{"compound": "clean W(110)", "system": "reaction Mo(NtBu)2(NMe2)2 → Mo(NtBu)2(NMe2)* + NMe2* (Mo(NtBu)2(NMe2)2 = bis(tert-butylimido)bis(dimethylamido)molybdenum) at a full inhibitor layer of aniline (bound by aniline → C6H6N* + ½ H2; 2.7 per nm²), less one molecule per cell,, at a gas pressure of 10 Pa, in a 1.48 nm² simulation cell", "method": "transition-state theory on r²SCAN+rVV10", "remark": "not checked against measurements; an unconfirmed saddle; the product can fall back, so it assumes a further step that takes 1 s; with estimated vibrations", "log10 of the net rate per site in s⁻¹, ignoring competing reactions (150 °C)": -3.8, "log10 of the net rate per site in s⁻¹, ignoring competing reactions (250 °C)": -5.9, "log10 of the net rate per site in s⁻¹, ignoring competing reactions (350 °C)": -8.1}
{"compound": "wurtzite-structure (B4) CoO(0001) with 5.7 bridging OH per nm², standing in for the native oxide of cobalt", "system": "reaction C3H9Si* + H2O → C3H10OSi + H* at a full inhibitor layer of (dimethylamino)trimethylsilane (bound by SiMe3(NMe2) + H* → SiC3H9* + C2H7N; 2.8 per nm²), 1.40 nm² periodic slab model", "method": "rev-vdW-DF2//r²SCAN+rVV10", "remark": "r2SCAN+rVV10 missed its lab check on layers' densities and losses; this method nearly closes the oxide's gap", "reaction energy (from the separated reactants to the adsorbed products) [eV]": -0.14, "reaction energy (from the separated reactants to the separated products) [eV]": 0.57, "desorption energy of the gaseous product [eV]": 0.71}
{"compound": "H–Si(110) (every top-layer Si singly H-terminated)", "system": "reaction Si-H* + MoOCl4 → Si-MoOCl3* + HCl, 1.25 nm² periodic slab model", "method": "r²SCAN+rVV10", "remark": "not checked against measurements", "reaction energy (from the separated reactants to the adsorbed products) [eV]": 0.49, "reaction energy (from the separated reactants to the separated products) [eV]": 0.71, "reaction energy (from the separated reactants to the separated products, with the surface annealed) [eV]": 0.45, "desorption energy of the gaseous product [eV]": 0.23}
{"compound": "clean TiN(100)", "system": "reaction GaMe3 → GaMe2* + Me* (GaMe3 = trimethylgallium) at a full inhibitor layer of aniline (bound by aniline → C6H6N* + ½ H2; 4.5 per nm²), less one molecule per cell,, at a gas pressure of 10 Pa, in a 1.78 nm² simulation cell", "method": "transition-state theory on optB88-vdW//r²SCAN+rVV10", "remark": "not checked against measurements; from a constrained structure, not a true saddle; with estimated vibrations", "Arrhenius activation energy of the reaction from the adsorbed state (250 °C) [eV]": 0.63, "log10 of the rate constant of the reaction from the adsorbed state in s⁻¹ (250 °C)": 4.5, "log10 of the reverse rate constant in s⁻¹ (250 °C)": 12.0, "log10 of the forward rate per site in s⁻¹, ignoring the reverse reaction (250 °C)": 0.4}
{"compound": "amorphous Si3N4 with surface densities of 4.3 NH2 and 4.3 NH per nm²", "system": "tetrakis(dimethylamido)hafnium adsorbed on a full inhibitor layer of phenol (bound by phenol → C6H5O* + H*; 1.7 per nm²), less one molecule per cell,, at a gas pressure of 10 Pa, in a 1.16 nm² simulation cell", "method": "transition-state theory on HSE06-D3(BJ)//r²SCAN+rVV10", "remark": "not checked against measurements; one patch of a glass that a learned potential made; the slab has a lower form; with estimated vibrations", "log10 of the equilibrium fractional coverage by the intact molecule, ignoring reactions (250 °C)": -7.1}
{"compound": "clean Ru(0001)", "system": "H2O adsorbed on a full inhibitor layer of methanesulfonic acid (bound by MeSO3H → CH3SO3* + ½ H2; 5.7 per nm²), 1.57 nm² periodic slab model", "method": "rev-vdW-DF2//r²SCAN+rVV10", "remark": "r2SCAN+rVV10 missed its lab check on layers' densities and losses; the reference surface relaxed to a lower form", "molecular adsorption energy (negative if bound) [eV]": -0.48}
{"compound": "hydroxylated monoclinic ZrO2(-111) facet bearing 4.5 bridging OH groups per square nanometer", "system": "reaction O-H* + MoCl5 → O-MoCl4* + HCl at a full inhibitor layer of ethanol (bound by EtOH + OH* → C2H5O* + H2O; 4.5 per nm²), less one molecule per cell,, at a gas pressure of 10 Pa, in a 1.33 nm² simulation cell", "method": "transition-state theory on optB88-vdW//r²SCAN+rVV10", "remark": "not checked against measurements; with estimated vibrations", "log10 of the net rate per site in s⁻¹, ignoring competing reactions (250 °C)": 4.1, "log10 of the net rate per site in s⁻¹, ignoring competing reactions (400 °C)": 4.1, "log10 of the net rate per site in s⁻¹, ignoring competing reactions (550 °C)": 4.0}
{"compound": "W native oxide, modeled as a-WO3 with 4.1 OH/nm²", "system": "reaction O-[C6H11]* + MoO2Cl2 → O-MoOCl2(O[C6H11])* at a full inhibitor layer of 3-hexyne (bound by hexyne + H* → C6H11*; 2.7 per nm²), at a gas pressure of 10 Pa, in a 1.46 nm² simulation cell", "method": "transition-state theory on HSE06-D3(BJ)//r²SCAN+rVV10", "remark": "not checked against measurements; a surface atom is drawn up, over an unknown barrier; from a constrained structure, not a true saddle; its electronic state is in doubt; one patch of a glass that a learned potential made; with estimated vibrations", "log10 of the rate constant of the reaction from the adsorbed state in s⁻¹ (400 °C)": -4.7}
{"compound": "clean Cu(111)", "system": "reaction Ru(PhEt)(Et-chd) → Ru(PhEt)* + Et-chd* (Ru(PhEt)(Et-chd) = (1-ethyl-1,4-cyclohexadiene)(ethylbenzene)ruthenium) at a full inhibitor layer of pyridine (bound by pyridine → C5H4N* + ½ H2; 4.7 per nm²), 1.48 nm² periodic slab model", "method": "optB88-vdW//r²SCAN+rVV10", "remark": "not checked against measurements; a surface atom is drawn up, over an unknown barrier; from a constrained structure, not a true saddle; its electronic state is in doubt", "transition-state energy (relative to the separated reactants) [eV]": 2.84, "activation barrier (from the adsorbed state) [eV]": 3.74, "shift of the transition-state energy by the inhibitor (inhibited less uninhibited surface, each at its best site) [eV]": 3.02}
{"compound": "amorphous HfO2 with 6.7 OH per nm²", "system": "reaction O-H* + HfCp(NMe2)3 → O-Hf(C5H5)(NMe2)2* + HNMe2 (HfCp(NMe2)3 = (cyclopentadienyl)tris(dimethylamido)hafnium) at a full inhibitor layer of acetic acid (bound by AcOH + OH* → C2H3O2* + H2O; 6.7 per nm²), less one molecule per cell,, 1.19 nm² cell, gas at 10 Pa", "method": "transition-state theory on rev-vdW-DF2//r²SCAN+rVV10", "remark": "not checked against measurements; a surface atom is drawn up, over an unknown barrier; from a constrained structure, not a true saddle; one patch of a glass that a learned potential made; other bonds change too; the inhibitors move aside, over an unknown barrier; the top may be a constrained point on the way into the layer; with estimated vibrations", "log10 of the reverse rate constant in s⁻¹ (250 °C)": -4.0}
{"compound": "clean Pt(111)", "system": "reaction [C5H4N]* + MoCl5 → Cl* + [C5H4N]MoCl4* at a full inhibitor layer of pyridine (bound by pyridine → C5H4N* + ½ H2; 4.2 per nm²), at a gas pressure of 10 Pa, in a 1.67 nm² simulation cell", "method": "transition-state theory on optB88-vdW//r²SCAN+rVV10", "remark": "not checked against measurements; each molecule is taken to wait as the bound ion; from a constrained structure, not a true saddle; the adsorbed precursor is ionized, so this holds only at about one per cell; with estimated vibrations", "log10 of the rate constant of the reaction from the adsorbed state in s⁻¹ (400 °C)": -1.3}
{"compound": "amorphous SiO2 with 4.1 OH/nm²", "system": "reaction O-H* + Ir(MeCp)(chd) → O-Ir(MeCp)(chd·H)* (Ir(MeCp)(chd) = (1,3-cyclohexadiene)(methylcyclopentadienyl)iridium) at a full inhibitor layer of (dimethylamino)trimethylsilane (bound by SiMe3(NMe2) + H* → SiC3H9* + C2H7N; 2.8 per nm²), less one molecule per cell,, 1.45 nm² periodic slab model", "method": "rev-vdW-DF2//r²SCAN+rVV10", "remark": "not checked against measurements; one patch of a glass that a learned potential made; the slab has a lower form", "transition-state energy (relative to the separated reactants) [eV]": 1.61, "activation barrier (from the adsorbed state) [eV]": 2.24, "shift of the transition-state energy by the inhibitor (inhibited less uninhibited surface, each at its best site) [eV]": 1.64, "reaction energy (from the separated reactants to the adsorbed products) [eV]": 0.75}
{"compound": "amorphous MoO3 with 4.1 OH per nm² (a model of molybdenum's native oxide), carrying the product of Ru(dmbd)(CO)3 → Ru(dmbd)(CO)2* + CO", "system": "reaction Ru(dmbd)(CO)2* + H2 → Ru(dmbd)(CO)2(H2) (which leaves the surface), 1.46 nm² periodic slab model", "method": "rev-vdW-DF2//r²SCAN+rVV10", "remark": "not checked against measurements; a structure isn't fully relaxed; its electronic state is in doubt; one patch of a glass that a learned potential made; the precursor's own reaction is doubtful", "reaction energy (from the separated reactants to the adsorbed products) [eV]": 0.49, "desorption energy of the gaseous product [eV]": 0.75}
{"compound": "non-crystalline RuO2 skin on Ru(0001) carrying 3.8 OH groups per nm² (native oxide of ruthenium, modelled)", "system": "reaction RuCpEt(CO)2 → C9H9O2Ru* + H* (by C-H scission; RuCpEt(CO)2 = dicarbonyl(cyclopentadienyl)(ethyl)ruthenium), 1.57 nm² periodic slab model", "method": "r²SCAN+rVV10", "remark": "one patch of a glass that a learned potential made", "length of the new H-O bond in the product [Å]": 0.98}
{"compound": "amorphous Ta2O5 with 4.7 OH per nm², carrying the product of O-H* + Mo(NtBu)2(NMe2)2 → O-Mo(NtBu)2(NMe2)* + HNMe2", "system": "reaction Mo(NtBu)2(NMe2)* + H2 → MoH(NtBu)(NHtBu)(NMe2)*, 1.27 nm² cell", "method": "r²SCAN+rVV10", "remark": "one patch of a glass that a learned potential made; the reference surface relaxed to a lower form; the slab has a lower form", "length of the new H-N bond in the product [Å]": 1.04, "length of the new Mo-H bond in the product [Å]": 1.71}
{"compound": "bare C54-TiSi2(001)", "system": "reaction MoCl5 → MoCl4* + Cl* at a full inhibitor layer of ethanol (bound by EtOH → C2H5O* + H*; 5.1 per nm²), 1.57 nm² cell", "method": "r²SCAN+rVV10", "remark": "the inhibitors move aside, over an unknown barrier; the slab has a lower form", "reacting Mo-Cl distance at the transition state [Å]": 2.96, "reacting Mo-Si distance at the transition state [Å]": 2.65, "reacting Cl-Ti distance at the transition state [Å]": 2.36}